DFT results

amorphous In-Ga-Zn-O (In:Ga:Zn = 1:4:1), Ga atom (bonded to 4 O at 1.83 to 1.95 Å) (the 2nd highest in coupling of 3 such), defect-free, melt-quenched sample 7 by LAK on r²SCAN geometries (remark: such values missed their lab check; a learned potential made the glass) -> quadrupole coupling C_Q of ⁷¹Ga 19.8 MHz
amorphous In-Ga-Zn-O (In:Ga:Zn = 1:2:1), O atom (bonded to 3 In and 1 Ga; 3.71 Å from the defect) at an O vacancy with one H 3.9 Å away (charge -1; as H on metal; the missing O was bonded to 1 In and 2 Ga; the metals nearest to the vacant site are In at 1.4 Å, Ga at 1.7 Å, Zn at 2.2 Å, Ga at 2.8 Å and Zn at 3.6 Å) by LAK on r²SCAN geometries (remark: such values missed their lab check; a learned potential made the glass; metals trap two of the electrons, and in HSE06 such forms are almost never as stable as charge +1; the sign means little, as η is near 1) -> quadrupole coupling C_Q of ¹⁷O 2.13 MHz